Calculated properties

| Compound | Space group | Case | Theory | Result |
|---|---|---|---|---|
| diamond cubic Si | #227 | Ag_Si-H_i pair, charge +1, spin 1/2, about C1 symmetry, nucleus: Si with 3 Si at 2.32 to 2.35 Å and 1 Ag at 2.52 Å, with the most spin | r2SCAN on HSE06 geometries | net spin on the atom (in its Voronoi cell) 0.282 electrons |
| 4H-SiC | P63mc | Mg on Si's site next to a vacancy of C, 4H polytype, charge +1, spin 1/2, on the hexagonal site of Si and the quasi-cubic site of C, about C1 symmetry, nucleus: Si with 4 C at 1.85 to 1.89 Å, 1.85 Å from the atom with the most spin, mean of 2 alike | hybrid DFT (HSE06) | net spin on the atom (in its Voronoi cell) 0.006 electrons; net s spin on the atom (in its PAW sphere) -0.003 electrons; net p spin on the atom (in its PAW sphere) -0.005 electrons; net d spin on the atom (in its PAW sphere) 0.009 electrons |